anatase titanium dioxide [I4_1/amd], tantalum atom occupying a titanium lattice site by DFT-r2SCAN → Q_Bader(Ta), q = +1 3.06 e
indium gallium zinc oxide (ZnInGaO4) [R3m], tantalum atom occupying an indium lattice site by DFT-r2SCAN → Q_Bader(Ta), q = +2 3.07 e
zinc-blende gallium antimonide, interstitial tantalum atom by r²SCAN+rVV10 (remark: this charge state isn't settled) → Q_Bader(Ta), q = +1 0.81 e